Compound, Space group, Case, Method, Result
AlBrCuP, "R3m, #160", "sheet, thickness of 2 layers", rev-vdW-DF2, "near-Fermi-level density of states (DOS, window half-width ≈ 0.2 eV) 0.479 states/eV per atom"
BiCaFS2, "P4/nmm, #129", "sheet, thickness of 2 layers", PBE+D3(BJ), reciprocal of the direction-averaged inverse hole effective mass 0.092 m₀